Calculated properties

a collision-limit estimate on ωB97M(2)//PBE0-D3(BJ) run on gas-phase reaction TaF4(NEtMe) → TaF4 + NEtMe (remark: not checked against measurements) finished: log10 of an upper bound on the high-pressure rate constant in s⁻¹ at 200 °C = -21.0, log10 of an upper bound on the high-pressure rate constant in s⁻¹ at 300 °C = -13.9, log10 of an upper bound on the high-pressure rate constant in s⁻¹ at 400 °C = -8.9
a collision-limit estimate on r2SCAN-D4//PBE0-D3(BJ) run on the gas-phase reaction Cu(tfac) → Cu + tfac, tfac: trifluoroacetylacetonato (remark: not checked against measurements) finished: log10 of an upper bound on the high-pressure rate constant in s⁻¹ at 200 °C = -21.9, log10 of an upper bound on the high-pressure rate constant in s⁻¹ at 300 °C = -15.1, log10 of an upper bound on the high-pressure rate constant in s⁻¹ at 400 °C = -10.3
a collision-limit estimate on r2SCAN-D4//PBE0-D3(BJ) run on gas-phase reaction P(NHMe)3 → P(NHMe)2 + NHMe (remark: not checked against measurements) finished: log10 of an upper bound on the high-pressure rate constant in s⁻¹ at 200 °C = -12.4, log10 of an upper bound on the high-pressure rate constant in s⁻¹ at 300 °C = -6.8, log10 of an upper bound on the high-pressure rate constant in s⁻¹ at 400 °C = -2.9
a collision-limit estimate on ωB97M-V//PBE0-D3(BJ) run on the gas-phase reaction ZrCl3(acac) → ZrCl2(acac) + Cl, acac: acetylacetonato (remark: not checked against measurements) finished: log10 of an upper bound on the high-pressure rate constant in s⁻¹ at 200 °C = -29.9, log10 of an upper bound on the high-pressure rate constant in s⁻¹ at 300 °C = -21.8, log10 of an upper bound on the high-pressure rate constant in s⁻¹ at 400 °C = -16.1
a collision-limit estimate on CCSD(T)//PBE0-D3(BJ) run on gas-phase reaction GeCl2(NH3) → GeCl2 + NH3 (remark: not checked against measurements) finished: log10 of an upper bound on the high-pressure rate constant in s⁻¹ at 200 °C = 8.1, log10 of an upper bound on the high-pressure rate constant in s⁻¹ at 300 °C = 9.7, log10 of an upper bound on the high-pressure rate constant in s⁻¹ at 400 °C = 10.7
a collision-limit estimate on PBE0-D3(BJ) run on gas-phase reaction ReCl3 → ReCl2 + Cl (remark: not checked against measurements; a ground state's spin is unsure) finished: log10 of an upper bound on the high-pressure rate constant in s⁻¹ at 200 °C = -19.6, log10 of an upper bound on the high-pressure rate constant in s⁻¹ at 300 °C = -13.5, log10 of an upper bound on the high-pressure rate constant in s⁻¹ at 400 °C = -9.3
a collision-limit estimate on ωB97M(2)//PBE0-D3(BJ) run on gas-phase reaction W(CO)5(thf) → W(CO)4(thf) + CO, thf: tetrahydrofuran (remark: not checked against measurements) finished: log10 of an upper bound on the high-pressure rate constant in s⁻¹ at 200 °C = 0.3, log10 of an upper bound on the high-pressure rate constant in s⁻¹ at 300 °C = 3.3, log10 of an upper bound on the high-pressure rate constant in s⁻¹ at 400 °C = 5.5
a collision-limit estimate on PBE0-D3(BJ) run on the gas-phase reaction Bi(NMe2)2 → Bi(NMe2) + NMe2 (remark: not checked against measurements; a ground state's spin is unsure) finished: log10 of an upper bound on the high-pressure rate constant in s⁻¹ at 200 °C = 5.6, log10 of an upper bound on the high-pressure rate constant in s⁻¹ at 300 °C = 8.0, log10 of an upper bound on the high-pressure rate constant in s⁻¹ at 400 °C = 9.7
a collision-limit estimate on ωB97M(2)//PBE0-D3(BJ) run on gas-phase reaction AlH2(NHMe) → AlH2 + NHMe (remark: not checked against measurements) finished: log10 of an upper bound on the high-pressure rate constant in s⁻¹ at 200 °C = -28.9, log10 of an upper bound on the high-pressure rate constant in s⁻¹ at 300 °C = -20.6, log10 of an upper bound on the high-pressure rate constant in s⁻¹ at 400 °C = -14.9
a collision-limit estimate on PBE0-D3(BJ) run on gas-phase reaction FeBr → Fe + Br (remark: not checked against measurements; a ground state's spin is unsure) finished: log10 of an upper bound on the high-pressure rate constant in s⁻¹ at 200 °C = -17.0, log10 of an upper bound on the high-pressure rate constant in s⁻¹ at 300 °C = -11.4, log10 of an upper bound on the high-pressure rate constant in s⁻¹ at 400 °C = -7.5
a collision-limit estimate on r2SCAN-D4//PBE0-D3(BJ) run on gas-phase reaction YCp2Cl → YCp2 + Cl (remark: not checked against measurements) finished: log10 of an upper bound on the high-pressure rate constant in s⁻¹ at 200 °C = -42.5, log10 of an upper bound on the high-pressure rate constant in s⁻¹ at 300 °C = -32.2, log10 of an upper bound on the high-pressure rate constant in s⁻¹ at 400 °C = -25.0
a collision-limit estimate on ωB97M-V//PBE0-D3(BJ) run on the gas-phase reaction [Zn(SH)2]2 → 2 Zn(SH)2 (remark: not checked against measurements) finished: log10 of an upper bound on the high-pressure rate constant in s⁻¹ at 200 °C = 7.9, log10 of an upper bound on the high-pressure rate constant in s⁻¹ at 300 °C = 9.8, log10 of an upper bound on the high-pressure rate constant in s⁻¹ at 400 °C = 11.1
a collision-limit estimate on PBE0-D3(BJ) run on gas-phase reaction NbCl5(thf) → NbCl5 + THF, thf: tetrahydrofuran (remark: not checked against measurements) finished: log10 of an upper bound on the high-pressure rate constant in s⁻¹ at 200 °C = 9.3, log10 of an upper bound on the high-pressure rate constant in s⁻¹ at 300 °C = 10.9, log10 of an upper bound on the high-pressure rate constant in s⁻¹ at 400 °C = 12.0
a collision-limit estimate on ωB97M(2)//PBE0-D3(BJ) run on gas-phase reaction [InMe2(vinyl)]2 → 2 InMe2(vinyl) (remark: not checked against measurements) finished: log10 of an upper bound on the high-pressure rate constant in s⁻¹ at 200 °C = 10.2, log10 of an upper bound on the high-pressure rate constant in s⁻¹ at 300 °C = 11.8, log10 of an upper bound on the high-pressure rate constant in s⁻¹ at 400 °C = 12.9
a collision-limit estimate on r2SCAN-D4//PBE0-D3(BJ) run on gas-phase reaction Zr(MeCp)(OH)3 → Zr(MeCp)(OH)2 + OH (remark: not checked against measurements) finished: log10 of an upper bound on the high-pressure rate constant in s⁻¹ at 200 °C = -35.3, log10 of an upper bound on the high-pressure rate constant in s⁻¹ at 300 °C = -26.0, log10 of an upper bound on the high-pressure rate constant in s⁻¹ at 400 °C = -19.6
a collision-limit estimate on ωB97M-V//PBE0-D3(BJ) run on gas-phase reaction [ZnHF]2 → 2 ZnHF (remark: not checked against measurements) finished: log10 of an upper bound on the high-pressure rate constant in s⁻¹ at 200 °C = 2.8, log10 of an upper bound on the high-pressure rate constant in s⁻¹ at 300 °C = 5.1, log10 of an upper bound on the high-pressure rate constant in s⁻¹ at 400 °C = 6.8
a collision-limit estimate on ωB97M(2)//PBE0-D3(BJ) run on gas-phase reaction SiH3(NHiPr) → SiH3 + NHiPr (remark: not checked against measurements) finished: log10 of an upper bound on the high-pressure rate constant in s⁻¹ at 200 °C = -26.3, log10 of an upper bound on the high-pressure rate constant in s⁻¹ at 300 °C = -18.4, log10 of an upper bound on the high-pressure rate constant in s⁻¹ at 400 °C = -12.9
a collision-limit estimate on r2SCAN-D4//PBE0-D3(BJ) run on the gas-phase reaction RuCpCl(CO)2 → RuCpCl(CO) + CO (remark: not checked against measurements) finished: log10 of an upper bound on the high-pressure rate constant in s⁻¹ at 200 °C = -1.2, log10 of an upper bound on the high-pressure rate constant in s⁻¹ at 300 °C = 2.1, log10 of an upper bound on the high-pressure rate constant in s⁻¹ at 400 °C = 4.5
a collision-limit estimate on r2SCAN-D4//PBE0-D3(BJ) run on gas-phase reaction [Y(SMe)3]2 → 2 Y(SMe)3 (remark: not checked against measurements) finished: log10 of an upper bound on the high-pressure rate constant in s⁻¹ at 200 °C = -11.9, log10 of an upper bound on the high-pressure rate constant in s⁻¹ at 300 °C = -6.4, log10 of an upper bound on the high-pressure rate constant in s⁻¹ at 400 °C = -2.6
a collision-limit estimate on ωB97M-V//PBE0-D3(BJ) run on gas-phase reaction [SrF2]2 → 2 SrF2 (remark: not checked against measurements) finished: log10 of an upper bound on the high-pressure rate constant in s⁻¹ at 200 °C = -11.8, log10 of an upper bound on the high-pressure rate constant in s⁻¹ at 300 °C = -6.6, log10 of an upper bound on the high-pressure rate constant in s⁻¹ at 400 °C = -2.9
a collision-limit estimate on CCSD(T)//PBE0-D3(BJ) run on gas-phase reaction In(dmae) → In + dmae, dmae: 2-dimethylaminoethoxo (remark: not checked against measurements; spin-orbit coupling is treated only roughly) finished: log10 of an upper bound on the high-pressure rate constant in s⁻¹ at 200 °C = -25.4, log10 of an upper bound on the high-pressure rate constant in s⁻¹ at 300 °C = -18.0, log10 of an upper bound on the high-pressure rate constant in s⁻¹ at 400 °C = -12.8
a collision-limit estimate on PBE0-D3(BJ) run on gas-phase reaction Ge(OMe)4 → Ge(OMe)3 + OMe (remark: not checked against measurements) finished: log10 of an upper bound on the high-pressure rate constant in s⁻¹ at 200 °C = -19.3, log10 of an upper bound on the high-pressure rate constant in s⁻¹ at 300 °C = -12.5, log10 of an upper bound on the high-pressure rate constant in s⁻¹ at 400 °C = -7.8
a collision-limit estimate on PBE0-D3(BJ) run on the gas-phase reaction ZrCl2 → ZrCl + Cl (remark: not checked against measurements; a ground state's spin is unsure; spin-orbit coupling is treated only roughly) finished: log10 of an upper bound on the high-pressure rate constant in s⁻¹ at 200 °C = -40.8, log10 of an upper bound on the high-pressure rate constant in s⁻¹ at 300 °C = -30.9, log10 of an upper bound on the high-pressure rate constant in s⁻¹ at 400 °C = -23.9
a collision-limit estimate on r2SCAN-D4//PBE0-D3(BJ) run on gas-phase reaction SiPh(OMe)3 → SiPh(OMe)2 + OMe (remark: not checked against measurements) finished: log10 of an upper bound on the high-pressure rate constant in s⁻¹ at 200 °C = -33.1, log10 of an upper bound on the high-pressure rate constant in s⁻¹ at 300 °C = -23.9, log10 of an upper bound on the high-pressure rate constant in s⁻¹ at 400 °C = -17.5
a collision-limit estimate on r2SCAN-D4//PBE0-D3(BJ) run on gas-phase reaction MoO2Cl2(PMe3) → MoO2Cl2 + PMe3 (remark: not checked against measurements) finished: log10 of an upper bound on the high-pressure rate constant in s⁻¹ at 200 °C = 7.8, log10 of an upper bound on the high-pressure rate constant in s⁻¹ at 300 °C = 9.6, log10 of an upper bound on the high-pressure rate constant in s⁻¹ at 400 °C = 10.9
a collision-limit estimate on ωB97M-V//PBE0-D3(BJ) run on gas-phase reaction Ru(C2Me2)(CO)4 → Ru(CO)4 + butyne, C2Me2: 2-butyne, butyne: 2-butyne (remark: not checked against measurements) finished: log10 of an upper bound on the high-pressure rate constant in s⁻¹ at 200 °C = 7.0, log10 of an upper bound on the high-pressure rate constant in s⁻¹ at 300 °C = 9.1, log10 of an upper bound on the high-pressure rate constant in s⁻¹ at 400 °C = 10.5
a collision-limit estimate on r2SCAN-D4//PBE0-D3(BJ) run on gas-phase reaction HfCl3(OPh) → HfCl3 + OPh (remark: not checked against measurements) finished: log10 of an upper bound on the high-pressure rate constant in s⁻¹ at 200 °C = -28.3, log10 of an upper bound on the high-pressure rate constant in s⁻¹ at 300 °C = -20.1, log10 of an upper bound on the high-pressure rate constant in s⁻¹ at 400 °C = -14.4
a collision-limit estimate on PBE0-D3(BJ) run on the gas-phase reaction NbI3 → NbI2 + I (remark: not checked against measurements) finished: log10 of an upper bound on the high-pressure rate constant in s⁻¹ at 200 °C = -15.3, log10 of an upper bound on the high-pressure rate constant in s⁻¹ at 300 °C = -9.8, log10 of an upper bound on the high-pressure rate constant in s⁻¹ at 400 °C = -5.9
a collision-limit estimate on r2SCAN-D4//PBE0-D3(BJ) run on gas-phase reaction MgCp(OEt) → MgCp + OEt (remark: not checked against measurements) finished: log10 of an upper bound on the high-pressure rate constant in s⁻¹ at 200 °C = -22.4, log10 of an upper bound on the high-pressure rate constant in s⁻¹ at 300 °C = -15.3, log10 of an upper bound on the high-pressure rate constant in s⁻¹ at 400 °C = -10.2
a collision-limit estimate on CCSD(T)//PBE0-D3(BJ) run on the gas-phase reaction GaMe2Cl → GaMeCl + Me (remark: not checked against measurements) finished: log10 of an upper bound on the high-pressure rate constant in s⁻¹ at 200 °C = -16.6, log10 of an upper bound on the high-pressure rate constant in s⁻¹ at 300 °C = -10.5, log10 of an upper bound on the high-pressure rate constant in s⁻¹ at 400 °C = -6.2
a collision-limit estimate on ωB97M(2)//PBE0-D3(BJ) run on gas-phase reaction AuMe(NMe3) → AuMe + NMe3 (remark: not checked against measurements) finished: log10 of an upper bound on the high-pressure rate constant in s⁻¹ at 200 °C = 1.7, log10 of an upper bound on the high-pressure rate constant in s⁻¹ at 300 °C = 4.5, log10 of an upper bound on the high-pressure rate constant in s⁻¹ at 400 °C = 6.4
a collision-limit estimate on ωB97M-V//PBE0-D3(BJ) run on gas-phase reaction GaCl2(NH2) → GaCl(NH2) + Cl (remark: not checked against measurements) finished: log10 of an upper bound on the high-pressure rate constant in s⁻¹ at 200 °C = -29.4, log10 of an upper bound on the high-pressure rate constant in s⁻¹ at 300 °C = -21.3, log10 of an upper bound on the high-pressure rate constant in s⁻¹ at 400 °C = -15.6